Calculated properties

Q: What does DFT (PBEsol) give for a (001) thin film of ZrTiSn (roughly 8 angstroms thick, using the ordered phase's crystallographic axes)?
A: The lattice parameter a is 3.955 Å, the average nearest-neighbor distance is 2.804 Å and the out-of-plane distance between the outermost atoms is 4.809 Å.

Q: What does HSE12s give for D019 Ti3Sn (space group P63/mmc, No. 194)?
A: The N(E) within ~0.4 eV of EF is 0.835 states/eV per atom.

Q: What does hybrid DFT (HSE06) give for Cu2Ga4P2Se3S (space group C2, No. 5)?
A: The enthalpy of formation is -0.60 eV per atom.

Task: estimate the DFT (r2SCAN) result for a neutral Co antisite on the Sn site in SnCo3Ge2 (space group P6/mmm, No. 191) (36-site supercell, all Δμ = 0 relative to the elemental phases).
Answer: E_f 1.63 eV

Task: estimate the DFT (PBEsol) result for V3FePt12 (space group P4/mmm).
Answer: C13 211.8 GPa, C33 384.9 GPa, C44 143.8 GPa, maximum site-projected spin moment 3.328 μB and Poisson's ratio (Voigt–Reuss–Hill average) 0.309

Task: estimate the DFT (r2SCAN) result for a (100)-oriented Hf2PdGe2 surface (space group P4/mbm, No. 127) (film 13.1 angstroms in thickness).
Answer: surface energy per unit area 1.88 J/m²

Task: estimate the r2SCAN+rVV10 result for a (100)-oriented YCuBC surface (space group P4/nmm, No. 129) (film 5.3 angstroms in thickness).
Answer: N(E) within ~0.2 eV of EF 0.215 states/eV per atom

Q: What does hybrid DFT (HSE06) give for a (10-10)-oriented Zr6AlAs2 surface (space group P-62m, No. 189) (film 12.7 angstroms in thickness)?
A: The N(E) within ~0.2 eV of EF is 0.600 states/eV per atom.